Mg3Ag2Ga4 in C2/m; r²SCAN; width of the hyperbolic frequency range: 0.00 eV; interband ε$_2$ averaged over 800–2500 nm: 52
Na$_2$Mn(SeO$_4$)$_2$·2H$_2$O in P2$_1$/c, monoclinic; r²SCAN+U; Mn 3d PDOS per atom integrated over occupied states: 5.1; occupied Mn 3d band centre relative to the VBM: -1.98 eV; H 1s PDOS per atom integrated over occupied states: 0.4; occupied H 1s band centre relative to the VBM: -7.96 eV; Se 4p PDOS per atom integrated over occupied states: 1.4; occupied Se 4p band centre relative to the VBM: -6.50 eV